DFT results

DFT (r2SCAN) run on Nb₅PdRh₄ (No. 123) finished: ω_p = 6.33 eV, Fermi-surface rms average of v_F = 5.53 ×10⁵ m/s, resistivity–mean free path product (ρλ) = 7.15 ×10⁻¹⁶ Ω m², minimum plasma energy ħω_p = 5.34 eV, largest principal plasma frequency = 6.78 eV, ρλ along the most favorable axis = 6.28 ×10⁻¹⁶ Ω m²